Simulation summary

Formula & Case & Theory & Remark & Mean on-site electrostatic potential of the top layer with respect to that of the bottom layer [mV] \\
\hline
two-quintuple-layer α-In$_2$Se$_3$ slab with stacking sequence AcBbA-BcCaB and both tetrahedral sides adjoining the van der Waals gap & at -2% biaxial strain, sites lettered from the bottom, anions in capitals & rev-vdW-DF2 with spin-orbit coupling & not checked against measurements; a layer's own planes slip at some shifts, so it may keep its form only by symmetry & -15.7 \\
R-type BN homobilayer with Ab Bc stacking & at -4% biaxial strain, sites lettered from the bottom, anions in capitals & rev-vdW-DF2 with spin-orbit coupling & not checked against measurements & 107.0 \\